Simulation summary

Fe (Im-3m), H migration by the interstitial mechanism, ferromagnetic, no tunneling
functional: r2SCAN + harmonic transition-state theory on rescaled RPBE geometries and vibrations
remark: the same calculation in RPBE missed its lab check on activation energies; rough, as the barrier is comparable to kT; this functional tends to overestimate metals' moments
log10 diffusivity (m²/s, T = 100 °C): -7.9
log10 diffusivity (m²/s, T = 400 °C): -7.4
log10 diffusivity (m²/s, T = 800 °C): -7.2
activation energy for diffusion from the Arrhenius slope at 400 °C: 0.09 eV
base-10 logarithm of the Arrhenius prefactor for diffusion in m²/s at 400 °C: -6.8

IrAl (Pm-3m), H migration by the interstitial mechanism, no tunneling
functional: r2SCAN + harmonic transition-state theory
remark: not checked against measurements; the real crystal is probably full of vacancies, unlike this ideal one; most of the impurity would be trapped at vacancies, so a measured diffusivity would be lower
log10 diffusivity (m²/s, T = 100 °C): -14.9
log10 diffusivity (m²/s, T = 400 °C): -11.0
log10 diffusivity (m²/s, T = 800 °C): -9.2
activation energy for diffusion from the Arrhenius slope at 400 °C: 0.65 eV
base-10 logarithm of the Arrhenius prefactor for diffusion in m²/s at 400 °C: -6.2

Ir (Fm3̄m), interstitial boron (Bᵢ) diffusion
functional: RPBE + harmonic transition-state theory on rescaled r2SCAN geometries and vibrations
remark: the same calculation in r2SCAN missed its lab check on diffusivities
log10 diffusivity (m²/s, T = 100 °C): -36.0
log10 diffusivity (m²/s, T = 400 °C): -22.6
log10 diffusivity (m²/s, T = 800 °C): -16.4
activation energy for diffusion from the Arrhenius slope at 400 °C: 2.22 eV
base-10 logarithm of the Arrhenius prefactor for diffusion in m²/s at 400 °C: -6.0

ZrSi₂ (Cmcm), interstitial hydrogen (Hᵢ) diffusion, along [010], the slowest diffusion direction, tunneling neglected
functional: r2SCAN + harmonic transition-state theory
remark: not checked against measurements; most of the impurity would be trapped at vacancies, so a measured diffusivity would be lower
log10 diffusivity (m²/s, T = 100 °C): -14.5
log10 diffusivity (m²/s, T = 400 °C): -10.6
log10 diffusivity (m²/s, T = 800 °C): -8.8
activation energy for diffusion from the Arrhenius slope at 400 °C: 0.65 eV
base-10 logarithm of the Arrhenius prefactor for diffusion in m²/s at 400 °C: -5.7

single H atom inserted into amorphous Ta₃₆Si₁₄N₅₀, averaged over structural models, excluding tunneling
functional: PBEsol + harmonic transition-state theory on rescaled r2SCAN geometries and vibrations
remark: not checked against measurements; a cell of the glass isn't fully settled; for H in metallic glasses such barriers are mostly above the measured ones; a learned potential made the glass; may be off by several orders of magnitude
log₁₀[D(25 °C)/(m²/s)]: -31.2
log₁₀[D(100 °C)/(m²/s)]: -26.2
log₁₀[D(400 °C)/(m²/s)]: -17.2

CuAl₂ (I4/mcm), interstitial bromine (Brᵢ) diffusion, in the direction of most rapid transport, [001]
functional: RPBE + harmonic transition-state theory on rescaled r2SCAN geometries and vibrations
remark: not checked against measurements; the small cell strains the interstitial, raising its energy; the small cell strains the saddle, raising its energy; the whole cell distorts at a saddle, so it may depend much on the cell's size; one saddle of the network is mostly a move of host atoms, with an assumed prefactor; one hop wasn't confirmed by a DFT saddle, so a barrier may be higher; most of the impurity would be trapped at vacancies, so a measured diffusivity would be lower
log10 diffusivity (m²/s, T = 100 °C): -19.2
log10 diffusivity (m²/s, T = 400 °C): -13.3
log10 diffusivity (m²/s, T = 800 °C): -10.5
activation energy for diffusion from the Arrhenius slope at 400 °C: 0.98 eV
base-10 logarithm of the Arrhenius prefactor for diffusion in m²/s at 400 °C: -5.9

Ni (Fm-3m), H migration by the interstitial mechanism, ferromagnetic, no tunneling
functional: RPBE + harmonic transition-state theory
remark: this method missed its lab check on activation energies
log10 diffusivity (m²/s, T = 100 °C): -12.2
log10 diffusivity (m²/s, T = 400 °C): -9.5
log10 diffusivity (m²/s, T = 800 °C): -8.4
activation energy for diffusion from the Arrhenius slope at 400 °C: 0.43 eV
base-10 logarithm of the Arrhenius prefactor for diffusion in m²/s at 400 °C: -6.3

TaN (P6̄m2), interstitial hydrogen (Hᵢ) diffusion, slowest diffusion direction, in the (001) plane, tunneling neglected
functional: PBEsol + harmonic transition-state theory on rescaled r2SCAN geometries and vibrations
remark: not checked against measurements
log10 diffusivity (m²/s, T = 100 °C): -39.0
log10 diffusivity (m²/s, T = 400 °C): -24.1
log10 diffusivity (m²/s, T = 800 °C): -17.2
activation energy for diffusion from the Arrhenius slope at 400 °C: 2.47 eV
base-10 logarithm of the Arrhenius prefactor for diffusion in m²/s at 400 °C: -5.6

Ti2N (P42/mnm), F migration by the interstitial mechanism, in the slowest direction, within the (001) plane
functional: r2SCAN + harmonic transition-state theory
remark: not checked against measurements
log10 diffusivity (m²/s, T = 100 °C): -37.6
log10 diffusivity (m²/s, T = 400 °C): -24.1
log10 diffusivity (m²/s, T = 800 °C): -17.9
activation energy for diffusion from the Arrhenius slope at 400 °C: 2.23 eV
base-10 logarithm of the Arrhenius prefactor for diffusion in m²/s at 400 °C: -7.4

TiAl₃ (I4/mmm), interstitial hydrogen (Hᵢ) diffusion, over-barrier hopping only, along the fastest axis, (001) in-plane
functional: RPBE + harmonic transition-state theory on rescaled r2SCAN geometries and vibrations
remark: not checked against measurements
log10 diffusivity (m²/s, T = 100 °C): -11.8
log10 diffusivity (m²/s, T = 400 °C): -9.2
log10 diffusivity (m²/s, T = 800 °C): -8.1
activation energy for diffusion from the Arrhenius slope at 400 °C: 0.41 eV
base-10 logarithm of the Arrhenius prefactor for diffusion in m²/s at 400 °C: -6.1

NiSi (Pnma), interstitial hydrogen (Hᵢ) diffusion, along [100], the slowest diffusion direction, tunneling neglected
functional: r2SCAN + harmonic transition-state theory
remark: not checked against measurements
log10 diffusivity (m²/s, T = 100 °C): -12.5
log10 diffusivity (m²/s, T = 400 °C): -9.5
log10 diffusivity (m²/s, T = 800 °C): -8.2
activation energy for diffusion from the Arrhenius slope at 400 °C: 0.48 eV
base-10 logarithm of the Arrhenius prefactor for diffusion in m²/s at 400 °C: -5.9

ZrB₂ (P6/mmm), interstitial hydrogen (Hᵢ) diffusion, over-barrier hopping only, along the fastest axis, (001) in-plane
functional: PBEsol + harmonic transition-state theory on rescaled r2SCAN geometries and vibrations
remark: not checked against measurements
log10 diffusivity (m²/s, T = 100 °C): -13.2
log10 diffusivity (m²/s, T = 400 °C): -10.2
log10 diffusivity (m²/s, T = 800 °C): -8.8
activation energy for diffusion from the Arrhenius slope at 400 °C: 0.50 eV
base-10 logarithm of the Arrhenius prefactor for diffusion in m²/s at 400 °C: -6.5

TiSi₂ (Fddd), interstitial carbon (Cᵢ) diffusion, shortest axis a, longest axis c, along the direction of highest diffusivity, [100]
functional: PBEsol + harmonic transition-state theory on rescaled r2SCAN geometries and vibrations
remark: not checked against measurements; the barrier for three-dimensional diffusion is at rougher settings
log10 diffusivity (m²/s, T = 100 °C): -20.7
log10 diffusivity (m²/s, T = 400 °C): -14.4
log10 diffusivity (m²/s, T = 800 °C): -11.5
activation energy for diffusion from the Arrhenius slope at 400 °C: 1.05 eV
base-10 logarithm of the Arrhenius prefactor for diffusion in m²/s at 400 °C: -6.6

W (Im3̄m), interstitial boron (Bᵢ) diffusion
functional: RPBE + harmonic transition-state theory on rescaled r2SCAN geometries and vibrations
remark: the same calculation in r2SCAN missed its lab check on diffusivities
log10 diffusivity (m²/s, T = 100 °C): -27.8
log10 diffusivity (m²/s, T = 400 °C): -18.4
log10 diffusivity (m²/s, T = 800 °C): -13.9
activation energy for diffusion from the Arrhenius slope at 400 °C: 1.58 eV
base-10 logarithm of the Arrhenius prefactor for diffusion in m²/s at 400 °C: -6.5

single H atom inserted into amorphous Pd₇₈Cu₆Si₁₆, averaged over structural models, excluding tunneling
functional: r2SCAN + harmonic transition-state theory
remark: this method missed its lab check on diffusion barriers; for H in metallic glasses such barriers are mostly above the measured ones; leaves out a cell whose lowest site has an imaginary mode; a learned potential made the glass; may be off by several orders of magnitude
log₁₀[D(25 °C)/(m²/s)]: -13.0
log₁₀[D(100 °C)/(m²/s)]: -11.7
log₁₀[D(400 °C)/(m²/s)]: -9.5

Ru (P63/mmc), Cl migration by the interstitial mechanism, in the fastest direction, nearly isotropic
functional: PBEsol + harmonic transition-state theory on rescaled r2SCAN geometries and vibrations
remark: not checked against measurements; the small cell strains the interstitial, raising its energy; the small cell strains the saddle, raising its energy; most of the impurity would be trapped at vacancies, so a measured diffusivity would be lower
log10 diffusivity (m²/s, T = 100 °C): -18.9
log10 diffusivity (m²/s, T = 400 °C): -13.3
log10 diffusivity (m²/s, T = 800 °C): -10.7
activation energy for diffusion from the Arrhenius slope at 400 °C: 0.93 eV
base-10 logarithm of the Arrhenius prefactor for diffusion in m²/s at 400 °C: -6.3